Q: What does harmonic transition-state theory on r2SCAN+rVV10//rev-vdW-DF2 give for RuO3(OH)* → RuO4* + H* on the Al-terminated RuAl(100) surface (remark: the same calculation in rev-vdW-DF2 missed its lab check on barriers)?
A: The log10(k_1/s⁻¹), forward step, T = 200 °C is -3.4, the log10(k_1/s⁻¹), forward step, T = 300 °C is -0.6 and the log10(k_1/s⁻¹), forward step, T = 400 °C is 1.4.